DFT results

We ran LAK on GaY4N5 (space group #166) (lattice fixed to that of Sc4GaN5) and found that its computed band gap is 0.76 eV.
When Y2MoN2O2 (space group P-6m2) (at 2.5 GPa) is calculated with DFT-PBE, the volume is 13.6 Å³ per atom.
When PdTiSi2 (space group #11) (+1.6% isotropic strain within the (100) plane) is calculated with DFT-PBE, the density of states within about 0.2 eV of the Fermi level is 0.354 states/eV per atom, the energy relative to the unstrained cell is 3.853 meV/atom and the mean in-plane stress, positive in tension is 2.625 GPa.
We ran DFT-PBE on Ru2SrBaO6 (space group #44) (+2.4% isotropic strain within the (001) plane) and found that its volume is 13.3 Å³ per atom.